Simulation summary

* CF3OCH3 → CF3 + OCH3 (gas phase), parent molecule: methyl trifluoromethyl ether: B2GP-PLYP-D3(BJ)//ωB97X-D3(BJ) (remark: not checked against measurements) 0 K bond dissociation energy 4.36 eV